{"compound": "gas-phase dissociation HfF(NMe2)3⁺ → HfF(NMe2)2 + NMe2⁺ (rearranged)", "method": "ωB97M-V//ωB97X-D3(BJ)", "remark": "not checked against measurements", "D(0 K) [eV]": 2.54}
{"compound": "β-Si3N4(0001) with 6.0 NH2 and 6.0 NH per nm²", "system": "band of the rock of NH2 bonded to Hf and Si (mixed with the twist of NH2 bonded to Hf and Si; one mode per cell) at the reacting site after the step N-H* + HfI4 → N-HfI3* + HI, 1.5 nm² cell", "method": "GGA-PBEsol", "remark": "not checked against measurements; the product may have lower forms; less sure, as it couples to atoms that were held; rough, from few k-points", "absolute IR intensity A per cell (E ∥ surface, both directions summed) [km/mol]": 29}
{"compound": "splitting of surface-bound H₂O into surface-bound OH and H on the ruthenium (101̄5) surface already carrying 1.8 cyclopentadienyl ligands per square nanometer", "system": "surface cell area 1.69 nm²", "method": "RPBE//rev-vdW-DF2", "activation barrier relative to the adsorbed reactant [eV]": 0.73, "Ea,rev (from separately adsorbed products) [eV]": 1.56}
{"compound": "α-cristobalite SiO₂(101) with a single-silanol density of 4.9 nm⁻²", "system": "band of the Si-O stretch of O bonded to Ga and Si (mixed with the Ga-O stretch of O bonded to Ga and Si; one mode per cell) at the reacting site after the step Ga-O-H* + HfCl4 → Ga-O-HfCl3* + HCl (earlier: GaMe3 binds at O-H and loses Me as CH4, then H2O replaces the grafted group's Me with OH, releasing CH4 (twice)), cell area 1.6 nm²", "method": "GGA-PBEsol", "remark": "not checked against measurements; another conformer than in r2SCAN+rVV10; the product may have lower forms", "out-of-plane IR intensity per cell [km/mol]": 180}
{"compound": "the reaction Al(CH3)3I* + Cu* → Al(CH3)2I* + Cu(CH3)* on Al/Cu-terminated η2-CuAl(001) (axes b < c < a)", "method": "rev-vdW-DF2", "remark": "this method missed its lab check; the barrier may be too low, as DFT didn't follow the whole path", "ETS − EIS, with the reactants adsorbed separately as the initial state [eV]": 0.43}
{"compound": "a-In-Ga-O (cation ratio In:Ga = 1:5)", "system": "O atom (neighbours Ga at 1.85 Å (which has 4 O), Ga at 1.91 Å (4 O), Ga at 1.96 Å (4 O); 2.23 Å from the defect) at an O vacancy (charge +2; the missing O was bonded to 3 Ga; nearest metals Ga at 1.8 Å, Ga at 2.3 Å, Ga at 2.4 Å, Ga at 2.5 Å and In at 3.5 Å)", "method": "LAK on r2SCAN geometries", "remark": "such values missed their lab check; a learned potential made the glass", "¹⁷O quadrupolar coupling constant C_Q [MHz]": 5.77, "quadrupolar asymmetry parameter ηQ": 0.45}
{"compound": "the reaction IrCp(CO)2* → Ir(cyclo[CCHCHCHCH])(CO)2* + H* on Ir(111)", "method": "r2SCAN+rVV10//rev-vdW-DF2", "remark": "the same calculation in rev-vdW-DF2 missed its lab check; an adsorbate's ring lies on the surface, and has nearly left its metal", "activation barrier relative to the adsorbed reactant [eV]": 0.62}
{"compound": "diffusion of the pair of substitutional P and a vacancy on Si sites along the (103)[010] symmetric tilt grain boundary in C11b MoSi2", "method": "r²SCAN", "remark": "not checked against measurements", "segregation energy relative to the same defect in bulk MoSi₂ (negative = favourable) [eV]": -1.46}
{"compound": "an O vacancy holding one H in amorphous In-Ga-Zn oxide (In:Ga:Zn = 5:1:6)", "system": "mean over sites", "method": "DD-PBE0", "remark": "a learned potential made the glass; not checked against measurements", "reaction energy per H atom for vacancy filling by H₂ gas (negative if favourable), vacancy charge 0 empty and +1 filled, EF at the conduction band minimum [eV]": -0.16}
{"compound": "Si(100)-(2×1) with the dangling bond of each dimer atom saturated by H", "system": "band of the C-C stretch of CH3 bonded to C (the highest in wavenumber of 3 such; 3 modes per cell) at the reacting site after the step Si-H* + Hf(NEt2)4 → Si-Hf(NEt2)3* + HNEt2, cell area 1.2 nm²", "method": "GGA-PBEsol", "remark": "not checked against measurements; the product may have lower forms", "out-of-plane IR intensity per cell [km/mol]": 1.4}
{"compound": "vapor-phase ligand redistribution WCl₆ + Al(N(CH₃)₂)3 → W(N(CH₃)₂)Cl₅ + Al(N(CH₃)₂)2Cl", "method": "r2SCAN-D4//ωB97X-D3(BJ)", "remark": "not checked against measurements", "reaction enthalpy ΔHr (298 K) [kJ mol⁻¹]": -114.0}
{"compound": "a free-standing (101) film of 8 cation layers cut from polar orthorhombic (Pca21) ZrO2", "system": "polar axis c, with 1 × (O replaced by NH) on each face per 37 Å² cell", "method": "r2SCAN+rVV10", "remark": "not checked against measurements; it may have no barrier to the lower form; sensitive to the arrangement of H; only metastable; the k-mesh can miss a band edge", "χ (bulk CBM, P⁻ surface) [eV]": 2.60}
{"compound": "substoichiometric antipolar Pbca HfO₂ missing 3.12% of its oxygen atoms, with the vacancies uncompensated", "system": "lattice-matched to the (001) plane of the polar phase at +2% biaxial strain, in its own lowest-energy orientation, Hf₃₂O₆₂ supercell", "method": "r2SCAN+rVV10", "average volume per cation [Å3]": 33.49, "average in-plane stress (positive = tensile, negative = compressive) [GPa]": 8.1}
{"compound": "aqueous [Al(C₉H₆NO)(H₂O)₄]²⁺ ion", "system": "octahedral, singlet, ligand bound by 1 phenolic O and 1 ring N; ligand, in any protonation state: 8-hydroxyquinolinate", "method": "B3LYP-D4/C-PCM with no outer waters", "highest ν_harm [cm⁻¹]": 3813}
{"compound": "(001)Si/SiO₂ structure at 1.5% equibiaxial compressive strain", "system": "Si atom (bonded to 3 Si at 2.35 to 2.51 Å; 2.0 Å from the defect's centre; 6.2 Å into the Si from the interface) at a Si vacancy (charge 0; 7.7 Å into the Si from the interface) in a stack", "method": "HSE06 ΔSCF", "remark": "atoms' shifts narrowly missed their lab check; one small model of the interface; the frozen core made Si's shifts 12% too large in test molecules", "Si 2p CLS vs. the average BE inside defect-free Si [eV]": 0.20}
{"compound": "dissociation of adsorbed Co(CH₂CHCH₂) into Co* and CH₂CHCH₂* on Co/Si-terminated CoSi₂(110)", "method": "RPBE//rev-vdW-DF2", "remark": "this method puts whole depositions too far uphill", "reaction energy with each species adsorbed separately [eV]": -0.46}
{"compound": "amorphous 2:1:2 indium-gallium-zinc oxide", "system": "Zn atom (bonded to 4 O; 3.25 Å from the defect) at an O vacancy with one H 2.3 Å away (charge -1; as H on metal; the missing O was bonded to 2 In and 1 Zn; the metals nearest to the vacant site are In at 1.6 Å, In at 1.8 Å, Zn at 2.3 Å, Zn at 2.8 Å and Zn at 3.3 Å)", "method": "r²SCAN", "remark": "such values missed their lab check; a learned potential made the glass; metals trap two of the electrons, and in HSE06 such forms are almost never as stable as charge +1; the sign means little, as η is near 1", "⁶⁷Zn quadrupole coupling constant (C_Q) [MHz]": -19.0, "quadrupolar asymmetry parameter ηQ": 0.99}
{"compound": "Pb2ZrTiO6", "space_group": "R3m", "system": "interstitial Pt", "method": "r2SCAN with HSE06 band edges", "remark": "a lower state may be missing; spin-orbit coupling matters here, and is left out; less sure for a partly filled d or f shell; a charge may not be stable; the host's gap is unsure", "(4+/3+) charge transition level above the VBM [eV]": 1.12, "(4+/3+) charge transition level below the CBM [eV]": 2.76, "(3+/2+) charge transition level above the VBM [eV]": 1.14, "(3+/2+) charge transition level below the CBM [eV]": 2.74}
{"compound": "the reaction RuCp2(g) + 5/2 AlH(CH3)2(g) → RuAl(s) + 3/2 Al(CH3)3(g) + 7/2 CH3CCH(g)", "method": "ωB97M-V with measured sublimation enthalpies and rev-vdW-DF2's formation energy of the solid", "remark": "this method missed its lab check", "ΔHr at 298 K [eV]": 2.06}
{"compound": "clean GaAs (111)B substrate with the (2×2) surface structure", "system": "reaction Sb2(g) → Sb2* (adsorption of a growth species), 1.66 nm² surface cell", "method": "RPBE//r2SCAN+rVV10", "remark": "not checked against measurements; a bond of the slab itself opens", "adsorption energy Ead (more negative means stronger binding) [eV]": -0.48}
{"compound": "N substituting for O, with H added, near the a-Al₂O₃/a-In₃GaZn₂O₈ interface", "system": "a-In₃GaZn₂O₈ side of interface 1, d = 2.4 Å", "method": "HSE", "remark": "one site in one model; a metastable level; the glass itself may hold the carrier; the passivant doesn't stay bonded at the defect; this method missed its lab check", "E(+1/0) − EV, with EV of amorphous In₃GaZn₂O₈ [eV]": 0.49}
{"compound": "thermal ALD of ZrSi₂ on Si-terminated ZrSi₂(021) (setting with c < a < b) by sequential exposure to ZrF₄, Si₂Cl₆ and finally H₂", "system": "doses: 10 Pa for 2 s then 100 Pa for 10 s then 100 Pa for 10 s, with 5 s purges", "method": "a mean-field microkinetic model on r2SCAN+rVV10//rev-vdW-DF2 (worse than guessing on published processes)", "remark": "this model missed its lab check; some by-products' volatility is assumed; no growth of ZrSi2; that may be false, as this functional puts deposition too far uphill; not yet steady", "net Si GPC at 300 °C [atoms/nm²]": 0.0079, "net Zr GPC at 300 °C [atoms/nm²]": 0.0080}
{"compound": "the aqueous oxidation of the Si-H bond of Si(OSiH3)(SiH3)2-H (a cluster model of silicon's native oxide) by ClO⁻", "system": "3 further explicit waters, etchant at 1 mol/L, multistep oxidation", "method": "ωB97M-V/SMD//B3LYP-D4", "remark": "this method missed its lab check", "ΔG(separated reactants → reactant complex) at 25 °C [kJ mol⁻¹]": 25.6, "Gibbs free energy of the intermediate (adduct) relative to the separated reactants at 25 °C [kJ mol⁻¹]": 18.7, "G(TS2) − G(separated reactants), H–O forming, Si–H breaking, O–Cl breaking, 25 °C [kJ mol⁻¹]": 65.0, "Gibbs energy ΔG of the post-reactive complex relative to the reactants at infinite separation (25 °C) [kJ mol⁻¹]": -392.8}
{"compound": "gaseous RhH(C2H4)(acac)Br", "system": "acac: acetylacetonate", "method": "ωB97X-D3(BJ)", "electric dipole moment [D]": 6.05}